{"formula": "ZrPtGa", "sg": "P-62c", "xc": "r2SCAN meta-GGA", "interband ε2 (0.5 eV)": 25, "interband ε2 (0.75 eV)": 17, "interband ε2 (1 eV)": 22, "interband ε2 (1.25 eV)": 29, "interband ε2 (1.5 eV)": 26, "interband ε2 (2 eV)": 27}
{"formula": "Ti2RhPt5", "sg": "Pbam", "xc": "r2SCAN meta-GGA", "interband ε2 (3 eV)": 30, "interband ε2 (5 eV)": 7.1}